Q: What does HSE06 hybrid DFT give for a neutral sodium-on-arsenic antisite (next to 4 Li and 2 Na) in Cs2NaLi3As2 (Pm) (32 atoms per supercell) (remark: doubtful: the moment doesn't fit the electron count, so bands are partly filled on this k-mesh)?
A: The calculated widest gap near the Fermi level is 0.547 eV, the calculated gap between filled and empty levels is 0.000 eV, the net spin moment of the cell is 1.25 μB and the largest spin moment on one atom is 0.072 μB.

Q: What does r2SCAN meta-GGA give for Pb substituting for Zr in ZrTi2TaN4 (P2/m) (1 in 4)?
A: The density of states within about 0.4 eV of the Fermi level is 0.403 states/eV per atom.

Task: estimate the r2SCAN meta-GGA result for the (110) surface of Y5PtTe4 (I4/mmm) (6.0 Å film).
Answer: density of states within about 0.2 eV of the Fermi level 0.819 states/eV per atom

Task: estimate the DFT (PBEsol) result for hafnium replacing yttrium in YZnNiGe2 (I-4m2) (1-in-5 replacement).
Answer: substitution energy 1.66 eV

Task: estimate the r2SCAN meta-GGA result for scandium replacing tin (10-fold site) in Pt2Sn3 (P6_3/mmc) (doped with 16.7% scandium).
Answer: lattice constant a 4.352 Å, lattice constant c 13.00 Å, mean distance from the doped site to its 10 nearest neighbours 3.021 Å and change in volume per atom -1.236 %

Q: What does HSE12s give for Rb2CaSn2Se4 (C2/m)?
A: The calculated smallest direct gap is 1.214 eV.

Task: estimate the DFT (PBEsol) result for a (100)-oriented surface of BaVAs2O8 (C2/m) (8.2 Å thick).
Answer: ionization potential 6.59 eV

Task: estimate the DFT (PBEsol) result for Te substituting for Ge in stannite Cu2HgGeS4 (I-42m) (1 in 4).
Answer: substitution energy 2.25 eV

Q: What does HSE06 hybrid DFT give for MgCdZn2Se4 (P3m1)?
A: The calculated widest gap near the Fermi level is 2.120 eV and the calculated gap between filled and empty levels is 2.120 eV.

Q: What does SevenNet-0+D3(BJ) (machine-learned potential) give for Sn substituting for Bi (site 2 of 2) in CsBi2Br7 (P-1) (1 in 8)?
A: The substitution energy is 0.14 eV.

Task: estimate the LDA+U result for orthorhombic CuGeO3 (Pmma) (remark: not the ground state).
Answer: largest spin moment on one atom 0.705 μB

Task: estimate the MACE-MPA-0 (machine-learned potential) result for gold replacing silver in La2AgCu (Pmn2_1) (1-in-8 replacement) (remark: doubtful: it relaxed to a cell whose proportions differ from the given one's by over 8%).
Answer: substitution energy -1.18 eV